First-principles data

## NbTi3C4 (R-3m, No. 166), +2% biaxial strain in the (0001) plane
GFN1-xTB (tight binding) results
energy relative to the unstrained cell: 10.98 meV/atom
mean in-plane stress, positive in tension: 8.810 GPa

## PtZrSSe3, sheet, -1.5% biaxial strain in its plane
DFT (PBEsol) results
energy relative to the unstrained cell: 4.819 meV/atom
mean in-plane stress, positive in tension: -1.387 N/m

## Ti2HfCN2 (I4mm, No. 107), +2.4% biaxial strain in the (001) plane
PET-MAD-S 1.6 (machine-learned potential) results
energy relative to the unstrained cell: 21.52 meV/atom
mean in-plane stress, positive in tension: 12.77 GPa

## NbMnSi (P-62m, No. 189), +3% biaxial strain in the (0001) plane, other dimensions held
PET-OMat-S (machine-learned potential) results
energy relative to the unstrained cell: 28.28 meV/atom
mean in-plane stress, positive in tension: 10.05 GPa